| Formula | Symmetry | expt. | Theory | Result |
|---|---|---|---|---|
| PbSe (lead(II) selenide) | I4/mmm | PbSe (Fm-3m): electron mass = 0.07 m_e (300 K) | r2SCAN+rVV10 | electron mass (in the ab plane) 2.8 m_e; electron mass (along c) 0.10 m_e |
| K<sub>2</sub>Zn<sub>3</sub>SnAs<sub>4</sub> | Cm | - | r2SCAN+rVV10 | formation energy -0.45 eV per atom |
| Os<sub>2</sub>OBr<sub>8</sub> | C2/m | - | r2SCAN+rVV10 | hole mass (at 8° from the normal to the ab plane) 0.78 m_e; hole mass (along b) 2.2 m_e; hole mass (at 8° from a) 3.5 m_e |
| C16H32CuN14O6 | P-1 | - | r2SCAN+rVV10 | electrons per atom (filled shells, Cu 3d) 9.3; band centre from the valence band top (filled shells, Cu 3d) -2.23 eV; electrons per atom (filled shells, C 2p) 2.5; band centre from the valence band top (filled shells, C 2p) -6.52 eV; electrons per atom (filled shells, O 2p) 4.8; band centre from the valence band top (filled shells, O 2p) -4.51 eV |
| YFeCo | Imma | - | r2SCAN | unscreened plasma energy of free electrons 3.46 eV; least unscreened plasma energy over polarisations 3.27 eV; lowest plasmon 13.99 eV; plasmonic quality −ε1/ε2 at 633 nm 0.12; sunlight absorbed by an opaque piece 41 %; daylight through a 10 nm film 21 % |
| Na2CdSnS4 | I-4 | - | r2SCAN+rVV10 | elastic constant (C16) -1.1 GPa |
| Co<sub>2</sub>Zn<sub>3</sub>Ga<sub>7</sub> | C2/c | - | r2SCAN | mean Bader charge (Co) -0.55 e; mean Bader charge (Zn) 0.20 e; mean Bader charge (Ga) 0.07 e |
| Rh3Pt5 | Cmmm | - | r2SCAN | formation energy -0.02 eV per atom |
| Cu<sub>4</sub>TeSe<sub>5</sub> | Pmmn | - | r2SCAN | states at the Fermi level per eV per atom of its element (Cu 3d) 0.44; states at the Fermi level per eV per atom of its element (Te 5s) 0.011; states at the Fermi level per eV per atom of its element (Te 5p) 1.06; states at the Fermi level per eV per atom of its element (Se 4p) 0.65 |
| V<sub>5</sub>W<sub>11</sub> | P4/mmm | - | r2SCAN | states at the Fermi level 0.41 per eV per atom |
| Pb<sub>2</sub>NbO<sub>2</sub>(SeO<sub>3</sub>)<sub>2</sub>Cl | P2<sub>1</sub> | - | r2SCAN | elastic constant (C46) 10.0 GPa |
| Ba<sub>3</sub>Rh<sub>2</sub>H<sub>12</sub> | P-3m1 | - | r2SCAN shifted to the HSE06 gap | refractive index at long wavelengths 2.02; electronic permittivity 4.06; refractive index at 589 nm 2.08; birefringence at long wavelengths 0.007; birefringence at 589 nm 0.005; Abbe number 21 |
| KBSe3 | Cc | - | r2SCAN+rVV10 | volume 24.9 Å³ per atom |
| Ca<sub>3</sub>PtGa<sub>3</sub>Ge<sub>2</sub> | P-62m | - | r2SCAN | interband ε2 (3 eV) 12; interband ε2 (5 eV) 7.9 |
| BiScO<sub>4</sub> | Cmmm | - | r2SCAN | bulk over shear modulus 2.09; longitudinal sound speed 6.30 km/s; transverse sound speed 3.41 km/s; mean sound speed 3.80 km/s; Debye temperature 483 K; minimum lattice thermal conductivity 1.3 W/(m K) |
| BeGaAlSe<sub>4</sub> | I-4 | - | r2SCAN | computed least direct gap 2.92 eV |